According to PBE0-D3(BJ), the gas-phase reaction Ga(Me-amd)3 → Ga(Me-amd)2 + Me-amd (Me-amd: N,N'-dimethylacetamidinato) has a shortest Ga-N bond length to the leaving ligand in the reactant of 2.058 Å, a longest Ga-N bond length to the leaving ligand in the reactant of 2.061 Å, a total Wiberg-Mayer bond order to the dissociating ligand of 0.91, a q_Bader(LG), reactant (LG = leaving group) of -0.62 e and a De to unrelaxed fragments of 393 kJ mol⁻¹.